First-principles data

1. ordered Mg0.5Cd0.25Hg0.25Se [I-42m]: LDA volume 27 Å³/atom
2. C12H4F4Br2O2 [P-1]: HISS calculated band gap 2.7 eV
3. Al4Pt9Ir3 [Amm2]: r2SCAN density of states within about 0.4 eV of the Fermi level 0.597 states/eV per atom
4. MoSrS4 [I41/amd]: r2SCAN hole mass (harmonic mean over directions) 2.088 m_e
5. In2Ag6Cu3 [C2/m]: r2SCAN energy of formation 0.0 eV/atom
6. Sn2CaTe3 [P-3m1]: PBEsol calculated smallest direct gap 0.478 eV
7. AuS2Cl [C2221], +1% [100] uniaxial strain: HSE06+D3 volume 25 Å³/atom
8. CrCa2P3 [P-1]: HSE06 volume 20 Å³/atom